We ran r2SCAN on ZnPbO2 (P4mm) and found that its electron effective mass in the lightest direction is 0.53 mₑ, its largest principal value of the conduction-band effective mass tensor is 0.53 mₑ, its m*_DOS,e is 0.64 mₑ, its interband spacing to the next-higher band at the electron band edge is 2.26 eV, its closest approach in energy of the next band to the lowest conduction band in the vicinity of the CBM is 2.11 eV and its minimum eigenvalue of the hole effective-mass tensor is 0.55 mₑ.

We ran DD-r²SCANH on TiPN3 (Amm2) and found that its calculated VBM–CBM gap is 1.95 eV.

We ran r²SCAN+rVV10 on calcium bromide chloride (Pca21) and found that its magnetization M is 0.00 μB per atom.

We ran HSE06+D3 on SbAsO3 (Pc) and found that its calculated direct gap E_g^dir is 3.39 eV, its calculated fundamental gap including spin–orbit effects is 3.38 eV, its calculated density is 5.09 g/cc and its formation energy ΔE_cp relative to the most competing phases is 36 meV per atom.

When CdRhNi2N (P4/mmm) is calculated with r2SCAN, the average volume per atom is 12.0 Å3/atom.

We ran r2SCAN on BiTaO2F4 (Pnma) and found that its calculated density is 7.35 g/cc and its crystal binding energy relative to isolated atoms is 5.30 eV per atom.

When BiTlO2 (P2) is calculated with HSE06, the ΔH_f is -0.87 eV per atom.

We ran the Bethe-Salpeter equation (on r²SCAN's bands) on B8 barium oxide and found that its BSE binding energy of the lowest singlet exciton is 0.371 eV, its first bright exciton energy above S_1 is 25 meV, its total oscillator strength of the lowest bright exciton is 0.67 per nm³, its oscillator strength f of the lowest-energy bright exciton, maximized over light polarization is 2.0 per nm³ and its singlet–triplet energy gap ΔE_ST is 17.5 meV. In experiments on BaO (Fm-3m), the exciton binding energy is 56 meV, or 0.056 eV.

We ran PBEsol on YCu2Ge2 (I4/mmm) and found that its resistivity of a square wire of width 8 nm at 300 K is 30.9 micro-ohm cm.

We ran r2SCAN on Th2Pd3Ge4 (Cmcm) and found that its calculated density is 10.11 g/cc, its formation energy ΔE_cp relative to the most competing phases is 7 meV per atom, its crystal binding energy relative to isolated atoms is 5.22 eV per atom and its density of states at the Fermi level is 0.38 per eV per atom.

When CaPbF6 (R-3) is calculated with HSE06, the calculated direct gap E_g^dir is 5.86 eV and the calculated fundamental gap including spin–orbit effects is 5.82 eV.

We ran r2SCAN on Na2KB3O6 (P21/c) and found that its average volume per atom is 11.8 Å3/atom.

We ran r2SCAN on Al2Mn (I4/mmm) and found that its calculated density is 4.19 g/cc, its formation energy ΔE_cp relative to the most competing phases is 63 meV per atom and its density of states at the Fermi level is 0.35 per eV per atom.

We ran HSE06 on BiO(HCO2) (P21/m) and found that its calculated VBM–CBM gap is 4.14 eV.

When Ti2RuC (I4mm) is calculated with r2SCAN, the width of the energy window where the principal components of Re ε differ in sign is 0.00 eV, the C* (CIE L*C*h) is 1, the color coordinate L* is 81, the a* is 1, the b* (yellowness/blueness) is -1 and the integrated solar absorptance A_sol of an optically flat surface is 43 %.

When NbW (P4/nmm) is calculated with r2SCAN, the average volume per atom is 16.8 Å3/atom.

When NaTl6 (P-6m2) is calculated with r2SCAN, the maximum phonon frequency ω_max at the Gamma point (no NAC) is 113 cm-1, the minimum optical vibrational frequency is 13 cm-1 and the Na vibrational wavenumber (in phase with its own images) is 84 cm-1.

When CrLi2F4 (C2/m) is calculated with r²SCAN+U, the ΔH_f is -2.85 eV per atom.

We ran r²SCAN+rVV10 on Pt2AgSe3 (P-3m1) and found that its ΔH_f is -0.36 eV per atom.

We ran r2SCAN on ScRh2Tl (Fm-3m) and found that its average volume per atom is 16.8 Å3/atom.

When Os2Y3Ge3 (Cmcm) is calculated with PBE, from the Fermi surface, the ⟨ħω_p⟩ is 2.05 eV.

When Be3ZnSe4 (P-43m) is calculated with r2SCAN, the average volume per atom is 18.5 Å3/atom.

We ran HSE06 on WO2F2 (Fmm2) and found that its calculated direct gap E_g^dir is 5.55 eV.

We ran r²SCAN+rVV10 on CBBF (R32) and found that its static ε_r is 4.8.

When Li2ZnSnS4 (Pc) is calculated with r²SCAN+rVV10, the average volume per atom is 21.1 Å3/atom.

We ran r2SCAN on thiospinel V2CuS4 and found that its average volume per atom is 17.1 Å3/atom.

We ran r2SCAN on Hf(CN2)2 (C2/c) and found that its average volume per atom is 16.3 Å3/atom.

We ran r2SCAN on Na9Li16Lu6Ir5 (Pmm2) and found that its magnetization M is 0.00 μB per atom.

When Au3GaSb2 (P-62m) is calculated with r²SCAN+rVV10, the ΔH_f is -0.03 eV per atom.

When CuHgAlBr6 (P1) is calculated with HSE06, the calculated VBM–CBM gap is 3.20 eV.

When Li2BeBrCl3 (R-3) is calculated with r2SCAN, the average volume per atom is 24.1 Å3/atom.

We ran Boltzmann equation in PET-MAD, on a structure that the potential relaxed and DFT didn't on ordered Hf0.5Ti0.5O2 (P2/c) (temperature: 300) and found that its relative coherence contribution to the lattice thermal conductivity at 300 K (BTE, machine-learned potential) is 12 %, its relative weight of the four-phonon channel in the scattering of phonons that carry heat, from MLIP-based Boltzmann transport at 300 K is 4 % and its Λ_50 at 300 K (phonon BTE, MLIP) is 7.3 nm.